| Compound | Symmetry | Theory | Calculated Eg [eV] |
|---|---|---|---|
| ScMgGa2 | P4/mmm | r²SCAN | 0.00 |